Calculations on an atomically thin sheet of indium(II) telluride (bilayer, 0° twist, Te atop In) with PET-OMAD-S+D3(BJ) (machine-learned potential) yield an interlayer binding energy of the bilayer of 0.495 J/m^2.